With N12, we obtain for Hf3TiSe8 (P-3m1) (remark: doubtful: it includes the strain energy of another functional's geometry) an enthalpy of mixing ΔH_mix from the P-3m1 end members HfSe2 and TiSe2 of 13.79 meV per atom.
With HSE06+D3(BJ), we obtain for ordered Hf0.5Ti0.5Se2 (P2/m, No. 10) (remark: doubtful: it includes the strain energy of another functional's geometry) an enthalpy of mixing ΔH_mix from the P-3m1 end members HfSe2 and TiSe2 of 17.62 meV per atom.